First-principles data

Mo4Cu3 in Fmmm, #69 (uniaxial strain ∥ [001]: +3.6%, transverse dimensions constant) was studied in r²SCAN, where its mean nearest-neighbour distance equals 2.584 Å, its minimum first-shell coordination distance d_min of Mo equals 2.584 Å and its longest Mo–X distance (X = first-shell neighbor) equals 3.075 Å. Within r²SCAN, scheelite-type LuVO4 in I4_1/a, #88 (uniaxial strain ∥ [110]: +3%, transverse dimensions constant) is found to have a mean nearest-neighbour distance of 1.833 Å, a minimum first-shell coordination distance d_min of Lu of 2.322 Å and a longest Lu–X distance (X = first-shell neighbor) of 2.373 Å. Within r2SCAN+D3(BJ), Bi2SbTe3 in P-3m1, #164 (uniaxial strain ∥ [0001]: -4.5%, transverse dimensions constant) is found to have a mean nearest-neighbour distance of 3.058 Å, a minimum first-shell coordination distance d_min of Te of 3.045 Å and a longest Te–X distance (X = first-shell neighbor) of 3.226 Å. Mo2IrCo5 in Amm2, #38 (+1.5% [010]/[100] shear strain) was studied in r²SCAN, where its mean nearest-neighbour distance equals 2.510 Å, its minimum first-shell coordination distance d_min of Mo equals 2.480 Å and its longest Mo–X distance (X = first-shell neighbor) equals 2.670 Å. Within r²SCAN, YNiGe2 in Cmcm (+3% biaxial strain in the (010) plane, other dimensions held) is found to have a mean nearest-neighbour distance of 2.545 Å, a minimum first-shell coordination distance d_min of Ge of 2.314 Å and a longest Ge–X distance (X = first-shell neighbor) of 2.543 Å. Within HSE, MgV2S4 in Pnnm (on the lattice of MgNb2S4) is found to have a mean nearest-neighbour distance of 2.418 Å and an average V-site bond length (6 nearest neighbors) of 2.404 Å. corundum-type Mg4Ta2O9 in P-3c1, #165 (under biaxial strain of +2% in the (11-20) plane, other dimensions fixed) was studied in GGA-PBEsol, where its mean nearest-neighbour distance equals 1.982 Å, its minimum first-shell coordination distance d_min of O equals 1.911 Å and its longest O–X distance (X = first-shell neighbor) equals 2.240 Å. Au3Cu3P2S8 in P1, #1 (in the unit cell of Ag3Cu3P2S8) was studied in HSE, where its mean nearest-neighbour distance equals 2.161 Å and its average Au-site bond length (4 nearest neighbors) equals 2.630 Å. Within r2SCAN+D3(BJ), MgIn2S4 in P6_3mc, #186 (uniaxial strain ∥ [1-100]: +1%, transverse dimensions constant) is found to have a mean nearest-neighbour distance of 2.479 Å, a minimum first-shell coordination distance d_min of Mg of 2.373 Å and a longest Mg–X distance (X = first-shell neighbor) of 2.616 Å. BeCu2PbSe4 in Ama2, #40 (+3% [010]/[001] shear strain) was studied in r²SCAN, where its mean nearest-neighbour distance equals 2.361 Å, its minimum first-shell coordination distance d_min of Se equals 2.259 Å and its longest Se–X distance (X = first-shell neighbor) equals 2.469 Å. Within r²SCAN, CrNb4 in I4/m, #87 (in the unit cell of TaNb4) is found to have a mean nearest-neighbour distance of 2.773 Å and an average Cr-site bond length (8 nearest neighbors) of 2.773 Å. Within r²SCAN, Nb4PbC2 in R-3m (on the lattice of Nb4GaC2) is found to have a mean nearest-neighbour distance of 2.272 Å and an average Pb-site bond length (12 nearest neighbors) of 3.050 Å. Within r²SCAN, CrRh5 in P4/mmm, #123 (uniaxial strain ∥ [100]: +2.4%, transverse dimensions constant) is found to have a mean nearest-neighbour distance of 2.624 Å, a minimum first-shell coordination distance d_min of Cr of 2.579 Å and a longest Cr–X distance (X = first-shell neighbor) of 2.733 Å. Within GGA-PBEsol, Y2Co6Al3B in P-6m2, #187 (uniaxial strain ∥ [0001]: -3%, transverse dimensions constant) is found to have a mean nearest-neighbour distance of 2.289 Å, a minimum first-shell coordination distance d_min of B of 2.081 Å and a longest B–X distance (X = first-shell neighbor) of 2.081 Å. Within GGA-PBEsol, PbWO4 in C2/c, #15 (in the unit cell of CeWO4) is found to have a mean nearest-neighbour distance of 1.898 Å and an average Pb-site bond length (8 nearest neighbors) of 2.474 Å. Cd4Bi2O in I4/mmm, #139 (in the unit cell of Ca4Bi2O) was studied in r²SCAN, where its mean nearest-neighbour distance equals 2.689 Å and its average distance from the Cd site to the atoms in its nearest-neighbour shell equals 2.444 Å.